{"compound": "tetragonal AlInP₂", "space_group": "P4̄m2", "system": "Kᵢ", "method": "r2SCAN", "remark": "this charge state isn't settled", "Q_Bader(K), q = -1 [e]": 0.73}